Compound; Symmetry; System; Theory; Remark; Highest-frequency Γ mode without LO–TO splitting [cm⁻¹]
MgZnI4; P2/m; -; MACE-MPA-0+D3(BJ) (machine-learned potential); without LO-TO splitting; 243
RhCoAl₂; P4/mmm, no. 123; +1.5% uniaxial strain along [100], other dimensions held; MACE-MPA-0 (machine-learned potential); without LO-TO splitting; 341
MgSnSi₂O₇; C2, no. 5; -; SevenNet-l3i5 (machine-learned potential); without LO-TO splitting; 1115
Ga₄PAsSb₂; Pm, no. 6; -; SevenNet-l3i5 (machine-learned potential); without LO-TO splitting; 322
B2 ScAl; Pm-3m; -2.4% biaxial strain in the (001) plane; LDA; "doubtful: differences from other cells or methods may come from unequal k-meshes, smearings or other settings; without LO-TO splitting"; 300
Bi₂InGaO₆; P-6m2, no. 187; -; MACE-MPA-0 (machine-learned potential); without LO-TO splitting; 594
Ba₂Sr₂Sn₃Si₅; Cm, no. 8; -; MACE-MPA-0 (machine-learned potential); without LO-TO splitting; 303
Sr2HfTiO6; I4/m; -; SevenNet-0 (machine-learned potential); without LO-TO splitting; 793
MoSiC₂; P3m1, no. 156; +1% biaxial strain in the (10-10) plane; r2SCAN; without LO-TO splitting; 773
osbornite (TiN); -; -; WC; without LO-TO splitting; 533
Mg₆P₃As; R-3m, no. 166; -; PBEsol; without LO-TO splitting; 377
L10 NiFe; -; -; r2SCAN; without LO-TO splitting; 304